Computed values

Re at the (10-11)[1-210] symmetric tilt grain boundary of hcp Ru, substitutional at the most open Ru site, one solute per 0.66 nm² by r²SCAN (remark: this method missed its lab check) → segregation energy from a substitutional site in bulk Ru (negative if bound) -0.07 eV